- La$_{2}$Au$_{4}$Ga$_{3}$Si [C222], Cd dopant on an Au site (site 1 of 3), on 1 of 12 sublattice sites: r²SCAN density of states within about 0.4 eV of the Fermi energy 0.447 states/eV per atom
- VRh [P4/mmm], Ge substituting for Rh, 1 in 16: HSE06 substitution energy E$_{sub}$ -0.5 eV